r2SCAN+rVV10 run on Ag6NbCl12 (R-3, no. 148) finished: worst-axis resistivity scaling figure of merit ρ_0 × λ = 573 ×10⁻¹⁶ Ω m²
r2SCAN+rVV10 run on HfPSe (P4/nmm, no. 129) finished: worst-axis resistivity scaling figure of merit ρ_0 × λ = 183 ×10⁻¹⁶ Ω m²
DFT-r2SCAN run on Sc5Ru6Si (Immm, no. 71) finished: worst-axis resistivity scaling figure of merit ρ_0 × λ = 24.7 ×10⁻¹⁶ Ω m²
DFT-r2SCAN run on Ta2V3B6 (Cmmm, no. 65) finished: worst-axis resistivity scaling figure of merit ρ_0 × λ = 16.2 ×10⁻¹⁶ Ω m²
DFT-r2SCAN run on SrCa6Ni2 (Immm, no. 71) finished: worst-axis resistivity scaling figure of merit ρ_0 × λ = 35.8 ×10⁻¹⁶ Ω m²
r2SCAN+rVV10 run on Sr3La3MgTe8 (R-3m, no. 166) finished: worst-axis resistivity scaling figure of merit ρ_0 × λ = 54.9 ×10⁻¹⁶ Ω m²
DFT-r2SCAN run on YCu2Ge2 (P4/nmm, no. 129) finished: worst-axis resistivity scaling figure of merit ρ_0 × λ = 17.1 ×10⁻¹⁶ Ω m²
DFT-r2SCAN run on SrNiIn2 (Cmcm, no. 63) finished: worst-axis resistivity scaling figure of merit ρ_0 × λ = 30.1 ×10⁻¹⁶ Ω m²
DFT-r2SCAN run on Y2TiTaSi2 (P-4m2) finished: worst-axis resistivity scaling figure of merit ρ_0 × λ = 573 ×10⁻¹⁶ Ω m²
DFT-r2SCAN run on Sc4Co2Ru (R-3m) finished: worst-axis resistivity scaling figure of merit ρ_0 × λ = 36.3 ×10⁻¹⁶ Ω m²
DFT-r2SCAN run on Ti6Sb2P (P-62m) finished: worst-axis resistivity scaling figure of merit ρ_0 × λ = 29.8 ×10⁻¹⁶ Ω m²
DFT-r2SCAN run on Pt2B (P2_1/c, no. 14) finished: worst-axis resistivity scaling figure of merit ρ_0 × λ = 13.5 ×10⁻¹⁶ Ω m²
DFT-r2SCAN run on TiNbRh2 (P4/mmm, no. 123) finished: worst-axis resistivity scaling figure of merit ρ_0 × λ = 28.4 ×10⁻¹⁶ Ω m²
DFT-r2SCAN run on Zr5NiSb3 (P6_3/mcm, no. 193) finished: worst-axis resistivity scaling figure of merit ρ_0 × λ = 32.9 ×10⁻¹⁶ Ω m²
DFT-r2SCAN run on La2Ir4Ga3Ge (P-4m2, no. 115) finished: worst-axis resistivity scaling figure of merit ρ_0 × λ = 30.5 ×10⁻¹⁶ Ω m²
r2SCAN+rVV10 run on Sr3ZnGa (Cmcm) finished: worst-axis resistivity scaling figure of merit ρ_0 × λ = 34.9 ×10⁻¹⁶ Ω m²
DFT-r2SCAN run on Sr5Ga2Sb (I4/mcm) finished: worst-axis resistivity scaling figure of merit ρ_0 × λ = 85.6 ×10⁻¹⁶ Ω m², spin polarization of the current = 8 %
DFT-r2SCAN run on LaZn3 (Cmcm, no. 63) finished: worst-axis resistivity scaling figure of merit ρ_0 × λ = 16.2 ×10⁻¹⁶ Ω m²
DFT-r2SCAN run on Y4Pt3Zn (Imm2) finished: worst-axis resistivity scaling figure of merit ρ_0 × λ = 42.4 ×10⁻¹⁶ Ω m²
DFT-r2SCAN run on PrZn2Al2 (I4/mmm) finished: worst-axis resistivity scaling figure of merit ρ_0 × λ = 23.4 ×10⁻¹⁶ Ω m²
DFT-r2SCAN run on La2YZrP4 (P2/m, no. 10) finished: worst-axis resistivity scaling figure of merit ρ_0 × λ = 27.3 ×10⁻¹⁶ Ω m²
DFT-r2SCAN run on Mg7In (I4/mmm) finished: worst-axis resistivity scaling figure of merit ρ_0 × λ = 13.5 ×10⁻¹⁶ Ω m²
DFT-r2SCAN run on Mg2Ni3Zn (R-3m) finished: worst-axis resistivity scaling figure of merit ρ_0 × λ = 12.2 ×10⁻¹⁶ Ω m²
DFT-r2SCAN run on MgPd8As2 (Cm, no. 8) finished: worst-axis resistivity scaling figure of merit ρ_0 × λ = 26.9 ×10⁻¹⁶ Ω m²
DFT-r2SCAN run on Tm2Pd2In (P4/mbm, no. 127) finished: worst-axis resistivity scaling figure of merit ρ_0 × λ = 23.1 ×10⁻¹⁶ Ω m²
DFT-r2SCAN run on La8MgAg2 (C2/m, no. 12) finished: worst-axis resistivity scaling figure of merit ρ_0 × λ = 28.2 ×10⁻¹⁶ Ω m²
DFT-r2SCAN run on HfPd2Au4 (C2/m, no. 12) finished: worst-axis resistivity scaling figure of merit ρ_0 × λ = 21.2 ×10⁻¹⁶ Ω m²
DFT-r2SCAN run on Ni2RhSn (C2/m, no. 12) finished: worst-axis resistivity scaling figure of merit ρ_0 × λ = 18.2 ×10⁻¹⁶ Ω m², spin polarization of the current = 57 %
DFT-r2SCAN run on Sc5Ga3 (P6_3/mcm, no. 193) finished: worst-axis resistivity scaling figure of merit ρ_0 × λ = 27.1 ×10⁻¹⁶ Ω m²
DFT-r2SCAN run on Sc3InAl2 (P4/mmm, no. 123) finished: worst-axis resistivity scaling figure of merit ρ_0 × λ = 58.7 ×10⁻¹⁶ Ω m²
DFT-r2SCAN run on Nb4GeC2P (P-6m2, no. 187) finished: worst-axis resistivity scaling figure of merit ρ_0 × λ = 16.3 ×10⁻¹⁶ Ω m²
DFT-r2SCAN run on GdB2C2 (P4/mbm, no. 127) finished: worst-axis resistivity scaling figure of merit ρ_0 × λ = 20.4 ×10⁻¹⁶ Ω m²